Simulation summary

monoclinic ScGa2AlN4 (Pm), -2% uniaxial strain along [010] by PBE → volume 12 Å^3/atom
cubic HfSe2 (Pa-3), at 2 GPa by HSE06 → theoretical band-gap energy 0.5 eV; vs observed: HfSe2 (P-3m1) at ambient pressure: band gap 1.13 eV
rhombohedral Mo6TlTe8 (R-3) by PET-OMat-S (machine-learned potential) → lowest ω_opt(Γ) (< 0 if imaginary) 31.33 1/cm
rhombohedral YScB2O6 (R-3) by r2SCAN → theoretical lowest direct bandgap 5.168 eV